Formula, Symmetry, System, Method, Remark, Result
Mg4AuIn, I422, -, GGA-PBEsol, -, volume 22 Å³ per atom
BaCaMo2O8, I-4, -, GGA-PBEsol, -, volume 15 Å³ per atom
TaNbSSe3, P3m1, -, r2SCAN+D3(BJ), -, lowest optical phonon at the zone centre (negative if imaginary) 18.94 cm⁻¹
Ba2LaTaO6, R-3, -, revTPSS, -, volume 16 Å³ per atom
GaIn4N5, I-4m2, on the lattice of ScIn4N5, r²SCAN, without LO-TO splitting, highest zone-center phonon frequency 579 cm⁻¹
La2NiZn, Amm2, -1.5% biaxial strain in the (001) plane, GGA-PBEsol, -, volume 24 Å³ per atom
Ti4TaCo3, P4/mmm, -, r²SCAN, without LO-TO splitting, highest zone-center phonon frequency 321 cm⁻¹
MoPt, Pmma, -, SevenNet-l3i5 (machine-learned potential), -, volume 15 Å³ per atom
Sc3NiCu2, Cmmm, -1.5% isotropic strain within the (001) plane, HSE, -, "density of states within about 0.2 eV of the Fermi level 0.518 states/eV per atom; mean in-plane stress, positive in tension -2.373 GPa"
Rb2LaBiTe3S, Pm, -, HSE, doubtful, mean electron effective mass 0.30 electron masses
RbCdBiI6, P312, at 1.5 GPa, r²SCAN, -, computed band gap 3.0 eV
Be2Mg2Se3Te, R3m, -, GGA-PBEsol, -, volume 23 Å³ per atom
ordered Si0.5Ge0.5S2, I41/a, -, rVV10, -, bulk modulus 36 GPa
L12 tantalum trialuminide, -, -, PET-OMAD-S (machine-learned potential), without LO-TO splitting, highest zone-center phonon frequency 320 cm⁻¹
ordered AlP0.75Sb0.25, R3m, [0001] axis strained uniaxially by +1.2%, SOGGA, -, "density of states within about 0.2 eV of the Fermi level 0.082 states/eV per atom; energy relative to the unstrained cell 1.236 meV/atom; uniaxial stress, positive in tension 1.490 GPa"
IST, Immm, -, rev-vdW-DF2, -, volume 30 Å³ per atom
GeSi6C7, I-4m2, -, r²SCAN, doubtful, mean electron effective mass 0.32 electron masses
SrGeN2O8, C2/m, -, AM05, doubtful, hole mass (harmonic mean over directions) 2.152 m_e
CoInSi, P21/m, "(010) biaxial strain, ε_∥ = +3%, ε_⊥ = 0", HSE, -, computed band gap 0.0 eV
Mg2HgZnSe4, I-42m, -, GGA-PBEsol, doubtful, static dielectric constant 11
CuHf2Bi3, P-4m2, -, HSE, -, elastic constant C33 152.4 GPa; elastic constant C44 36.37 GPa; Poisson's ratio (Hill average) 0.299; longitudinal speed of sound in a polycrystal 3.401 km/s; transverse speed of sound in a polycrystal 1.821 km/s; elastic Debye temperature 211.4 K
Ti2WIn, P4/mmm, -, AM05, -, volume 17 Å³ per atom
La2InFeO6, R-3, -, HSE, not the ground state, formation energy -2.6 eV per atom
Ga2AlP2Sb, P3m1, at 1.5 GPa, PBEsol+D3, -, volume 22 Å³ per atom